{"compound": "C11H9N5O6", "space_group": "No. 2", "method": "HSE06", "theoretical energy gap [eV]": 2.7}
{"compound": "TlPd2Se3", "space_group": "P-3m1", "method": "r2SCAN", "effective mass of electrons in the (001) plane [m₀]": 0.27, "electron effective mass along c [m₀]": 0.52}
{"compound": "Li2TlIO6", "space_group": "No. 146", "method": "r2SCAN", "conduction-band effective mass [m₀]": 0.47}
{"compound": "AlHI", "space_group": "No. 2", "method": "r2SCAN+rVV10 shifted to the HSE06 gap", "long-wavelength limit of the optical refractive index n∞": 2.18, "optical dielectric constant": 4.77, "n(589 nm)": 2.31, "static electronic birefringence": 0.281, "double refraction for 589 nm light": 0.336, "reciprocal dispersive power": 12}
{"compound": "RbCuF5", "space_group": "No. 123", "method": "r2SCAN", "magnetic moment per atom [Bohr magnetons per atom]": 0.0}
{"compound": "TlMnScF6", "space_group": "P312", "method": "r2SCAN+U", "Sc–F nearest-neighbor distance [Å]": 2.03, "Mn–F nearest-neighbor distance [Å]": 2.13, "Tl–F nearest-neighbor distance [Å]": 2.81}
{"compound": "Ba2SrMoO6", "space_group": "C2/m", "method": "r2SCAN", "conduction-band effective mass [m₀]": 1.00}
{"compound": "CdSiP2", "space_group": "I-42d", "method": "r2SCAN", "Vzz(Cd) [×10²¹ V/m²]": 6.53, "(Vxx − Vyy)/Vzz at the Cd site": 0.00, "Vzz(Si) [×10²¹ V/m²]": -0.021, "(Vxx − Vyy)/Vzz at the Si site": 0.00, "Vzz(P) [×10²¹ V/m²]": -5.06, "(Vxx − Vyy)/Vzz at the P site": 0.85}